First-principles data

Calculations on orthorhombic Al<sub>6</sub>ZrHf in Cmcm, #63 with GGA-PBEsol (remark: doubtful: it relaxed to a cell whose proportions differ from the given one's by over 8%) yield a DOS within ~0.4 eV of E<sub>F</sub> of 0.293 states/eV per atom and a mixing energy relative to ZrAl<sub>3</sub> and HfAl<sub>3</sub> in the Fmmm structure of -0.005 meV/atom. Calculations on hexagonal InTaS<sub>2</sub> in P-6m2, #187 with PET-MAD-S 1.6 (machine-learned potential) yield a cell volume per atom of 21 Å³ per atom. Calculations on tetragonal Pb<sub>3</sub>SeTe<sub>2</sub>(1 1 0) in I4/mmm, #139 (film 12.7 angstroms in thickness) with GGA-PBEsol yield an ionisation energy of 4.6 eV. With TPSS, we obtain for Zr<sub>Hf</sub> (6-fold site) in tetragonal Hf<sub>3</sub>Si<sub>2</sub> in P4/mbm, #127 (doped with 16.7% zirconium) a DOS within ~0.4 eV of E<sub>F</sub> of 0.676 states/eV per atom. Calculations on neutral Vac<sub>W</sub> in hexagonal WMoS<sub>4</sub> in P-6m2, #187 (24-atom supercell, referenced to the pure elements) with r²SCAN+D3(BJ) yield a defect formation energy of 6.6 eV. Calculations on monoclinic Ga<sub>3</sub>AsP<sub>2</sub>O<sub>12</sub> in C2, #5 with GGA-PBEsol (remark: doubtful) yield a m<sub>h</sub>* (harmonic average over directions) of 3.568 m_0. With GGA-PBEsol, we obtain for rhombohedral Sc<sub>2</sub>ZnO<sub>4</sub> in R3m, #160 an electron band mass of 0.44 m_0. Calculations on orthorhombic In<sub>2</sub>SeS in Pmn2<sub>1</sub>, #31 with PBE0 yield a theoretical electronic band gap of 1.9 eV. Calculations on neutral Va<sub>V</sub> in rhombohedral VNb<sub>2</sub>HfC<sub>4</sub> in R3m, #160 (supercell of 32 atoms) with DFT-LDA yield a DOS within ~0.4 eV of E<sub>F</sub> of 0.344 states/eV per atom. With GGA-PBEsol, we obtain for B substituting for C (next to 6 Ta) in HfTa4C5 in C2/m (1 in 15) a cell parameter a of 10.50 Å, a lattice parameter b of 3.164 Å, a unit-cell parameter c of 7.758 Å, an average of the 6 shortest interatomic distances from the doping site of 2.249 Å and a volume change per atom of 0.544 %. In the lab, HgTe (F-43m) shows an electron affinity of 5.5 eV. With HSE, we obtain for wurtzite HgTe(10-10) (film 15.9 angstroms in thickness) an EA of 4.5 eV. With rev-vdW-DF2, we obtain for hexagonal NaK<sub>2</sub>Sb in P6<sub>3</sub>mc, #186 (remark: doubtful: it includes the strain energy of another functional's geometry) a formation enthalpy of -0.4 eV per atom. When undoped BeSe (adamantine, F-43m) is measured, the band gap is 4.3 eV (300 K). Calculations on S<sub>Se</sub> in B3 BeSe (substituted fraction x = 1/27) with HSE06@PBE yield a theoretical widest band gap in the vicinity of the Fermi level of 3.446 eV and a theoretical gap between the highest occupied and lowest unoccupied levels of 3.446 eV. With revTPSS, we obtain for In4Ga2PNAs4 in C222 (remark: doubtful: it includes the strain energy of another functional's geometry) a mixing energy relative to In<sub>2</sub>GaPAs<sub>2</sub> and In<sub>2</sub>GaNAs<sub>2</sub> in the I-4m2 structure of -4.670 meV/atom. With LAK, we obtain for a sheet of rhombohedral Sb<sub>2</sub>Te<sub>3</sub> in R-3m, #166 (layer count 2) an ionisation energy of 4.5 eV. Calculations on hexagonal PtRu in P-6m2, #187 with r²SCAN yield a cell volume per atom of 14 Å³ per atom.